Computed values

compound  system  functional  Pb 6p share of the extra electron's orbital in the relaxed anion [%]  root-mean-square radius of the extra electron's orbital in the relaxed anion [Å]
gaseous PbH  name: lead monohydride  ωB97M-V//ωB97X-D3(BJ)  100  2.2